Calculated properties

Re2Al in No. 139 (off-stoichiometric, +0.2 at.% Al) was studied in r2SCAN + dilute-defect thermodynamics (remark: this method missed its lab check on diffusion in compounds; the path's top is no true saddle, so the barrier is a little low), where its effective activation energy at 300 °C of diffusion by the Re vacancy, formation plus migration (in the basal plane) equals 4.38 eV.